Calculated properties

2×1-reconstructed Si0.5Ge0.5(100) surface, one H per dimer atom, etch step (*Ge)GeH3 + H(g) → *Ge• + GeH4(g) (H• breaking the last Ge-Ge back bond; once the site has reacted with 2 H2), 1.22 nm² cell by r2SCAN+rVV10 (remark: not checked against measurements; one random arrangement of the alloy) => reaction energy (from the separated reactants to the separated products) -1.42 eV
the reaction SiHN(CH3)2* → N(CH3)2* + SiH* on Si-terminated IrSi(011) (axes b < a < c) by r2SCAN+rVV10//rev-vdW-DF2 (remark: not checked against measurements) => reaction energy (each species adsorbed separately) 0.72 eV
tungsten (110) surface with an ordered (2×1) oxygen adlayer in three-fold hollows at half-monolayer coverage, reaction Hf(NEtMe)4 → Hf(NEtMe)3* + NEtMe* (Hf(NEtMe)4 = tetrakis(ethylmethylamido)hafnium), 1.13 nm² cell by RPBE//r2SCAN+rVV10 (remark: not checked against measurements) => reaction energy (from the separated reactants to the adsorbed products) 0.59 eV
MoOCl4* → MoCl4* + O* on the Si-terminated Mo5Si3(110) surface by rev-vdW-DF2 (remark: this method puts whole depositions too far uphill; a bond is so stretched that an adsorbate may be little more than its pieces) => reaction energy (each species adsorbed separately) -1.01 eV